HfO9Pb3Zr2 (#156) was studied in DFT-PBEsol, where its Debye temperature derived from elastic moduli equals 351.6 K.

Within DFT (r2SCAN), Al3AsBi3Ga (#156) (at the lattice parameters of GaAl3AsSb3) is found to have a density of electronic states g(E) within roughly 0.2 eV on either side of the Fermi level of 0.047 states/eV per atom.